With optB88-vdW//rev-vdW-DF2, we obtain for the Ta(CH3)3Cl* + AlH(CH3)2Cl* → TaH(CH3)3Cl* + Al(CH3)2Cl* step on the (110) surface of Al3Ta with Al termination (remark: the same calculation in rev-vdW-DF2 missed its lab check) a reaction barrier referenced to the separately adsorbed reactants of 0.98 eV.
Calculations on the reaction O-H* + HfCpCl3 → O-Hf(C5H5)Cl2* + HCl (HfCpCl3 = trichloro(cyclopentadienyl)hafnium) on amorphous Al2O3 with 7.2 OH per nm² (1.11 nm² cell) with ωB97M-V//r2SCAN+rVV10 (remark: r2SCAN+rVV10 missed its lab check on barriers; a higher saddle may lie on the way; a lower path may exist; includes a surface proton's move; one patch of a glass that a learned potential made; other bonds change too; the slab has a lower form) yield an energy barrier with respect to the adsorbed state of 1.16 eV.
Calculations on a tantalum interstitial defect (Ta_i) in diamond-cubic germanium with DD-RSH-CAM (remark: a lower state may be missing; a charge may not be stable; this method missed its lab check) yield a most positive thermodynamically stable charge state of 2 e.
With scalar-relativistic CCSD(T), we obtain for a two-atom system of uncharged Zn and Xe in free space (lowest electronic state found, head-on collision, by centre-of-mass energy) (remark: not checked against measurements) a minimum internuclear distance at a collision energy of 1000 eV of 0.650 angstrom and a minimum internuclear distance at a collision energy of 3000 eV of 0.4619 angstrom.
Calculations on the band of the C-Si stretch of SiH bonded to C and two Cl (mixed with the skeletal bend at C bonded to four Si; one mode per cell) at the reacting site after the step SiH2Cl2(g) → SiHCl2* + H* (at the two atoms of one dimer (bare Si and bare C)) on clean Si(001)-2×1 (2.4 nm² cell) with r2SCAN+rVV10 (remark: the product may have lower forms) yield a harmonic wavenumber of 820 cm⁻¹ and a harmonic wavenumber after deuteration (H → D) of 808 cm⁻¹.
With DFT-PBEsol, we obtain for a single W adatom on Mo(110) with Co in a quarter of its top layer (remark: the same calculation in r2SCAN+rVV10 missed its lab check on metal adatoms; the added element's arrangement is assumed) an E_ads (vs. isolated atom, negative = bound) of -7.786 eV.
With rev-vdW-DF2 on r2SCAN+rVV10 geometries, we obtain for one Ar atom in a-Si3N4 (at one cell's bottleneck, centred 1.92 Å from the nearest atom of the undisturbed glass, closest contact Ar to N 2.36 Å) (remark: not checked against measurements; a learned potential made the glass; bonds of the glass change; the gas only turns or shifts at the saddle; counted from a lower form of the glass; a lower path may be missing) an overall permeation barrier along the optimal minimum-energy path (MEP) through the glass, referenced to the isolated gas species of 7.94 eV and an energy barrier for diffusion along the easiest path through the glass (highest point minus lowest-energy site) of 6.45 eV.
With r2SCAN+rVV10, we obtain for brookite TiO2 with 2 Sr for Ti and 2 O vacancies in 8 formula units (lowest arrangement found, stress-free, space group P21) (remark: not checked against measurements; the brookite cell is probably only metastable; the brookite cell is partly reconstructed; the brookite cell's phonons weren't tested) a mean bond distance around Ti of 1.917 angstrom, an ECoN(Ti) of 5.2, a mean bond distance around Sr of 2.444 angstrom and an ECoN(Sr) of 4.8.
Calculations on the gas-phase ion-pair formation e⁻ + PH2(tBu) → PH2⁻ + tBu⁺ + e⁻ with ωB97M-V//ωB97X-D3(BJ) (remark: not checked against measurements) yield a thermodynamic threshold (T = 0 K) of 8.17 eV.
With PBEsol (partly with r2SCAN force constants) + T-matrix and Boltzmann transport, we obtain for Pb on Si's site in 4H-SiC (space group P63mc) (4H polytype, hexagonal (h) Si site, neutral, 1e20 defects/cm³, averaged over directions) (remark: the same calculation in r2SCAN missed its lab check; from a small supercell, whose images affect the defect strongly) a lattice thermal conductivity reduction at 300 K of 69 % and a Δ(1/κ) at 300 K of 5.3 m K/kW.
Calculations on monoclinic P21/c Hf0.5Zr0.5O2 co-doped with Sc (12.5%) and Ta (12.5%) on the cation sublattice (stress-free, one quasi-random Hf12Zr12Sc4Ta4O64 cell) with hybrid DFT (HSE06) yield a tr(ε^S)/3 (static, relative) of 18.8, a smallest principal value of εr^S (static) of 15.6, a middle principal static relative permittivity at fixed strain of 19.4 and a largest principal static εr at constant strain of 21.4.
With PBE0-D3(BJ)/SMD//B3LYP-D4, we obtain for the aqueous cleavage of the Si-N bond of Si(OH)2-NH in the ring Si(OH)2NH(SiH2NH)2 (a cluster model of silicon nitride) by HF2⁻ (3 further explicit waters, etchant at 1 mol/L, associative path) (remark: this method missed its lab check; the change with temperature is unreliable; ωB97M-V's Si-N barriers are far below those from measured etch rates) a log10 of the reaction rate per bond in 1/s from the Eyring equation at 80 °C with 1 M etchant of 1.6.
With hybrid DFT (HSE06), we obtain for layer-doped Pca21 HfO2 (Al cation fraction 6.25%, adjacent cation planes parallel to the ab plane filled in succession, charge compensated by vacancies on 1.56% of the O sublattice) (stress-free, Hf30Al2O63 cell, single domain, axis 1 the long one and 3 along the polarization as counted from fluorite) (remark: not checked against measurements) a stiffness coefficient C44 of 84 GPa, a stiffness coefficient C55 of 66 GPa and a stiffness coefficient C66 of 117 GPa.
Calculations on a two-atom system of uncharged C and Pd in free space (lowest electronic state found, head-on collision, by centre-of-mass energy) with scalar-relativistic LDA (remark: not checked against measurements) yield a minimum internuclear distance at a collision energy of 1000 eV of 0.4079 angstrom and a minimum internuclear distance at a collision energy of 3000 eV of 0.2633 angstrom.
Calculations on H2O adsorbed on N-terminated ε-TaN(10-11) with r2SCAN+rVV10//rev-vdW-DF2 (remark: the same calculation in rev-vdW-DF2 missed its lab check on binding energies) yield an adsorption free energy in the harmonic approximation at 200 °C and 10 Pa of -0.31 eV, an adsorption free energy in the harmonic approximation at 300 °C and 10 Pa of -0.09 eV and an adsorption free energy in the harmonic approximation at 400 °C and 10 Pa of 0.14 eV.
Calculations on a 4-layer stack of GaSe in AbbA BccB AbbA BccB stacking (sites lettered from the bottom, anions in capitals) with DFT (LDA) (remark: not checked against measurements) yield an interlayer distance between the facing atomic planes of layers 1 and 2 from the bottom of 3.097 angstrom, an interlayer distance between the facing atomic planes of layers 2 and 3 from the bottom of 3.096 angstrom and an interlayer distance between the facing atomic planes of layers 3 and 4 from the bottom of 3.098 angstrom.
With r2SCAN+rVV10, we obtain for wurtzite AlN with Sc on 25% of the cation sites ((0001) film at 0% biaxial strain, one quasi-random Al36Sc12N48 cell) (remark: this method missed its lab check) a piezoelectric coupling coefficient kt^2 of 16.1 %.
With DFT (r2SCAN), we obtain for zb-GaN:Mg,Nb with Mg on 4.17% and Nb on 2.08% of cation sites (stress-free, one quasi-random Ga45Mg2NbN48 cell) (remark: not checked against measurements) an a lattice parameter of 4.515 angstrom.
With CCSD(T)//ωB97X-D3(BJ), we obtain for the vapor-phase ligand metathesis of TaCl5 with Zn(C2H5)2 giving Ta(C2H5)Cl4 and Zn(C2H5)Cl (remark: not checked against measurements) a ΔrH(298 K) of -43.3 kJ/mol.
With rev-vdW-DF2, we obtain for the HN(CH3)2 adsorbate on Ir(111) (remark: this method missed its lab check) a chemisorption or physisorption energy (negative if bound) of -1.56 eV and a formation energy E_f with respect to gaseous CH4, NH3 and H2 of 0.33 eV.
Calculations on thiophene adsorbed on bare Rh(111) (coverage 1.01 per nm², intact) with r2SCAN+rVV10 (remark: at best metastable, as a reacted form is lower in r2SCAN+rVV10) yield a Q_Bader(adsorbate), net of -0.08 e and an adsorbate-induced work function change of -1.02 eV.
With DFT (LDA), we obtain for oxygen-deficient Al-doped rutile TiO2 (2 Ti-site Al and 1 O vacancy in 12 f.u.) (lowest arrangement found, stress-free, space group Pm, the ideal rutile cell's axes a ≤ b) (remark: not checked against measurements; undoped rutile TiO2 comes out much too soft; includes local shifts around the defects) a polar displacement parallel to a averaged over titanium sites of 0.001 angstrom, a b component of the average Ti polar displacement of 0.001 angstrom and a mean polar off-centring of titanium along the c axis of 0.014 angstrom.
With DFT (LDA), we obtain for polar orthorhombic (Pca21) Hf0.5Zr0.5O2 with Ba on 6.25% of the cation sites and compensating vacancies on 3.12% of the O sites ((001) film at -2% biaxial strain, one quasi-random Hf15Zr15Ba2O62 cell, single domain, axis 1 the long one and 3 along the polarization as counted from fluorite) (remark: not checked against measurements) a piezoelectric modulus e31 of -0.69 C/m2, a piezoelectric modulus e32 of -1.99 C/m2, a piezoelectric modulus e15 of -0.01 C/m2 and a piezoelectric modulus e24 of 0.63 C/m2.
Calculations on SiMe3(OMe) adsorbed on α-quartz SiO2(0001) with 9.7 geminal silanols per nm² (coverage 0.70 per nm², intact) with HSE06-D3//r2SCAN+rVV10 (remark: the same calculation in r2SCAN+rVV10 missed its lab check) yield an E_slab+ads − E_slab − E_ads,free of -0.68 eV.
Calculations on an isolated pair of neutral Ti and Se atoms (lowest electronic state found, relative to the separate atoms) with scalar-relativistic Hartree-Fock (remark: not checked against measurements) yield a two-body interaction energy at 0.25 Å separation of 8076.6 eV, a two-body interaction energy at 0.3 Å separation of 5263.0 eV, a two-body interaction energy at 0.35 Å separation of 3635.8 eV, a two-body interaction energy at 0.4 Å separation of 2571.5 eV, a two-body interaction energy at 0.45 Å separation of 1792.6 eV and a two-body interaction energy at 0.5 Å separation of 1284.5 eV.
With harmonic transition-state theory on rev-vdW-DF2, we obtain for the decomposition of the WF adsorbate to W and F adatoms on silicon-terminated tetragonal WSi2(112) (remark: this method missed its lab check on barriers) a log10(kf/s⁻¹) at 200 °C of 1.4, a log10(kf/s⁻¹) at 300 °C of 3.3, a log10(kf/s⁻¹) at 400 °C of 4.7 and a log₁₀(k_−1/s⁻¹), reverse step, per site with θ = 1 for each reacting adsorbate, T = 300 °C of 7.9.
Calculations on wurtzite AlN with B on 8.33% of the cation sites, with the dopants filling adjacent basal planes in turn (stress-free, Al44B4N48 cell) with r2SCAN+rVV10 yield a mean Z*⊥(Al), perpendicular to c of 2.54 e, a mean Z*33 of Al (3 ∥ c) of 2.71 e, a mean Z*⊥(B), perpendicular to c of 2.37 e, a mean Z*33 of B (3 ∥ c) of 2.28 e, a mean Z*⊥(N), perpendicular to c of -2.52 e and a mean Z*33 of N (3 ∥ c) of -2.67 e.
Calculations on the gas-phase reaction PdBr2 → PdBr + Br with ωB97M-V//PBE0-D3(BJ) in PySCF (remark: not checked against measurements; unsure, as CCSD(T) disagrees; a ground state's spin is unsure) yield a ΔH_diss(298 K) of the bond of 155.5 kJ/mol.
With harmonic transition-state theory on rev-vdW-DF2, we obtain for the dissociation of adsorbed WO2I2 into adsorbed WOI2 and O on W(110) (remark: this method missed its lab check on barriers) a log10(kf/s⁻¹) at 200 °C of 6.4, a log10(kf/s⁻¹) at 300 °C of 7.6, a log10(kf/s⁻¹) at 400 °C of 8.4, a log₁₀(k_−1/s⁻¹), reverse step, per site with θ = 1 for each reacting adsorbate, T = 300 °C of 4.0 and a log10 of the reactive sticking coefficient at 300 °C of 0.0.
With ωB97X-D3(BJ), we obtain for gaseous WO(NMe2)2⁻ (doublet, anion of: bis(dimethylamido)oxotungsten) a Hirshfeld charge q(W) of 0.18 e, a Hirshfeld charge q(O) of -0.48 e, an algebraically smallest sum of Hirshfeld atomic charges over one N(CH₃)₂ ligand of -0.36 e, a maximum Hirshfeld group charge q(NMe2) of an individual dimethylamido ligand of -0.33 e, a Hirshfeld spin on W of 0.89 and a Hirshfeld spin on O of -0.01.
Calculations on the reaction in water in which the HO2⁻ anion oxidizes the Ge–H bond of the Ge cluster model GeH(GeH3)(OH)-H (3 further explicit waters, etchant at 1 mol/L, multistep oxidation) with PBE0-D3(BJ)/SMD//B3LYP-D4 (remark: this method missed its lab check; no saddle was found, so a constrained structure stands in for it) yield a Gibbs free energy of the first transition state (Ge-O bond formation) relative to the separated reactants at 25 °C of 24.8 kJ/mol.
Calculations on the reaction PH3(g) → PH2* + H* (dissociative adsorption) at the two atoms of one dimer (bare Si and bare Si) on clean Si0.75Ge0.25(001)-(2×1) strained to Si (−1.0%) (2.36 nm² cell) with transition-state theory on rev-vdW-DF2//r2SCAN+rVV10 (remark: r2SCAN+rVV10 missed its lab check on barriers; one random arrangement of the alloy) yield a log10 of the surface reaction rate constant in s⁻¹, starting from the adsorbed state, at 800 °C of 8.9 and a log10 of the surface reaction rate constant in s⁻¹, starting from the adsorbed state, at 1000 °C of 9.5.